Simulation summary

r2SCAN meta-GGA run on low-density a-InGaZnO4 model with ρ = 4.75 g·cm⁻³, O atom (neighbours Ga at 1.86 Å (which has 3 O), Zn at 2.01 Å (4 O), In at 2.22 Å (5 O); 3.04 Å from the defect) at an O vacancy (charge +1; the missing O was bonded to 2 In and 1 Ga; nearest metals Ga at 1.8 Å, In at 2.3 Å, In at 2.6 Å, Zn at 2.7 Å and Ga at 3.1 Å) (remark: not checked against measurements; a learned potential made the glass; this form is never the stable one in HSE06) finished: isotropic ¹⁷O hyperfine coupling = -41.0 MHz, principal ¹⁷O hyperfine value (smallest in size) = -28.3 MHz, principal ¹⁷O hyperfine value (middle in size) = -28.8 MHz, principal ¹⁷O hyperfine value (largest in size) = -65.9 MHz